| formula | symmetry | case | method | work function [eV] |
|---|---|---|---|---|
| CuDyGe(0001) surface | P63mc, No. 186 | terminated by Cu over Ge | r2SCAN | 5.02 |
| CaLi2(111) surface | Fd-3m, No. 227 | terminated by a half layer of Li over Ca | r2SCAN | 2.70 |
| B2MnW2(110) surface | P4/mbm, No. 127 | terminated by W over 2 Mn | r2SCAN | 4.58 |
| CsCl-type MnZn(111) surface | - | terminated by a half layer of Zn over Mn | r2SCAN | 4.06 |